Simulation summary

According to HSE, C14H16F2O2 (P-1) has a computed band gap of 5.29 eV. At the HSE level, Li2CrVS4 (C2/m) shows a computed band gap of 1.67 eV. According to HSE, TlGeRuO6 (P312) has a computed band gap of 2.14 eV. At the HSE level, VFeBeAl (F-43m) shows a computed band gap of 0.73 eV.